First-principles data

1. cubic CoGa(110)/cubic CaO(100) interface: r2SCAN+rVV10 shortest film–substrate distance 1.97 angstrom, interfacial dipole energy 1.88 eV
2. intermetallic Pd4InSn(130) slab (Pmc21): r²SCAN work function Φ 4.7 eV